First-principles data

DFT (PBEsol) run on MgBiO3 [R3], substitutional Be impurity at the Mg site (site 1 of 2), 1 in 8 finished: substitution energy = 1.90 eV
DFT (PBEsol) run on MoAl4 [Cm], substitutional Sn impurity at the Mo site (10-fold site), 1 in 6 finished: substitution energy = 2.73 eV
HSE06 hybrid DFT run on Pt3Al [I4/mcm], Cu substituting for Al, 1 in 8 finished: substitution energy = 3.13 eV
rVV10 run on NbW3Se5Te3 [P3m1], substitutional Br impurity at the Se site (site 3 of 5), 1 in 15 finished: substitution energy = 1.13 eV
r2SCAN meta-GGA run on NaHgPO4 [Cmcm], substitutional Si impurity at the P site, 1 in 4 finished: substitution energy = 1.59 eV
DFT-LDA run on orthorhombic MnAl6, substitutional Ag impurity at the Mn site, 1 in 6 (remark: doubtful: it includes the strain energy of another functional's geometry) finished: substitution energy = 1.88 eV
vdW-DF3-opt2 run on 1T-tin(IV) selenide, substitutional Bi impurity at the Se site, 1 in 18 (remark: doubtful: it includes the strain energy of another functional's geometry) finished: substitution energy = 1.41 eV
r2SCAN meta-GGA run on TaIr [Pmma], Mn substituting for Ta (site 2 of 2), 1 in 12 finished: substitution energy = 0.46 eV